Calculated properties

Within r2SCAN, the (031) surface of Y3Ni2Ga9 [Immm] (no spin) is found to have a surface energy of 1.23 J/m2.
Within PBEsol, the nickel gallium aluminum antimonide NiGa7Al8Sb16 [P1] is found to have a magnetic moment per atom of 0.00 μB/atom.
the uranium cobalt silicide U2Co3Si [P6_3/mmc] was studied in r2SCAN, where its root-mean-square band velocity at E_F equals 2.41 10⁵ m/s, its ω_p (E ∥ a) equals 2.25 eV, its plasma frequency for light polarized along b equals 2.25 eV and its ħω_p,c equals 3.94 eV.
fresnoite-type Rb2V3O8 was studied in r2SCAN+U, where its calculated band gap after filling with lithium equals 1.64 eV.
Within HSE06, the barium bismuth oxide BaBi2O4 [C2/m] is found to have a calculated smallest direct gap of 3.73 eV.
the intermetallic GdZn3 (132) surface [Pnma] was studied in r2SCAN, where its surface energy equals 1.29 J/m2.
Within r2SCAN, the (010) face of hafnium zirconium oxide HfZr2O [Pnna] is found to have a surface energy of 1.93 J/m2.
Within r2SCAN, the dysprosium palladium phosphide DyPd2P2 [I4/mmm] is found to have a Wulff-shape surface energy Σγ_hkl A_hkl/ΣA_hkl of 0.95 J/m2, a dominant facet family's share of the equilibrium crystal shape (ECS) area of 44 %, a flatness of the equilibrium crystal habit of 1.243, a crystal elongation from the Wulff construction of 1, a sphericity of the equilibrium crystal shape of 0.94 and a nanoparticle formation energy (size 5 nm) of -0.902 eV atom⁻¹.
Within r2SCAN, Zn2GeSiN4 [Pmn21] is found to have an incompressibility of 201 GPa.
Within a search for surface states (r2SCAN), Ag2 Cd1 S2 Si1 Te2 [C2] (remark: may differ on a face or cut of like energy) is found to have a calculated band gap narrowing due to unoccupied surface states of 0.00 eV, a calculated extent of occupied surface states into the band gap of 0.00 eV and a calculated combined extension of occupied and unoccupied surface states into the gap of 0.00 eV.
Within r2SCAN, a neutral Zn vacancy in BaPd3Zn2 [P6/mmm] is found to have a ΔM_tot per vacancy of 0.00 μ_B.
the intermetallic Hf3Co2Zn3 (010) surface [Cmcm] was studied in r2SCAN, where its vacuum work function equals 3.74 eV.
The (110) surface of Ti5Se4 [I4/m] was studied in RPBE, where its H adsorption energy (RPBE) equals 0.04 eV, its RPBE E_ad(OH) equals -1.01 eV and its H adsorption energy minus OH adsorption energy (RPBE) equals 1.06 eV.
Within r2SCAN, Ag16 Cu8 Ir1 P7 Se32 [P1] is found to have an incompressibility of 40 GPa.
Within r2SCAN+rVV10, S2 Sb3 Te2 [C2/m] is found to have a flatness of the equilibrium crystal habit of 1.17, a dominant facet family's share of the equilibrium crystal shape (ECS) area of 32 %, a Wulff-shape surface energy Σγ_hkl A_hkl/ΣA_hkl of 0.221 J/m2, a nanoparticle formation energy (size 5 nm) of -0.042 eV atom⁻¹ and a sphericity of the equilibrium crystal shape of 0.92.
The (103) face of neodymium copper germanide NdCu2Ge2 [I4/mmm] was studied in r2SCAN, where its vacuum work function equals 4.02 eV.
The (010) surface of PbCuF6 [P-1] was studied in r2SCAN+U+rVV10, where its ionization energy equals 9.56 eV.
Within r2SCAN, O at an interstitial site (O_i) in yttrium zirconium nitride YZr2N3 [I4/mmm] is found to have an O–host binding energy for a single guest atom of 1.68 eV, a volume change on inserting one O atom of 12.5 Å³ and a net spin moment change of the simulation cell after inserting one oxygen atom of 0.00 μ_B.
the strontium zinc arsenide SrZn2As2 [Pnma] was studied in r2SCAN, where its average volume per atom equals 22.0 Å3/atom.
Within r2SCAN+U, the nickel vanadium oxide NiVO4 [C2/m] is found to have a formation energy of -1.70 eV atom⁻¹.
Within r2SCAN, strontium zirconium oxide (SrZrO3) [Pnma] is found to have a magnetic moment per atom of 0.00 μB/atom.
Within r2SCAN, La4N3F [Cmmm] is found to have a magnetic moment per atom of 0.00 μB/atom.
Within r2SCAN, the intermetallic TiV8W3 (0001) surface [P3m1] (remark: on the Ti side of (0001), with the saddle 0.91 eV below the gas) is found to have a r2SCAN activation energy for H2O dissociation from the gas phase of 0.00 eV.
When NbN (NaCl type, Fm-3m) is measured, the cohesive energy is 7.49 eV per atom. When NbN (fcc, Fm-3m) is measured, the density is 8.47 g/cm³. delta′-niobium mononitride [P6_3/mmc] was studied in r2SCAN, where its ρ_calc equals 8.33 g cm⁻³, its energy relative to competing phases equals 27 meV atom⁻¹, its cohesion energy equals 6.91 eV atom⁻¹ and its total density of states (TDOS) at E_F equals 0.17 per eV per atom.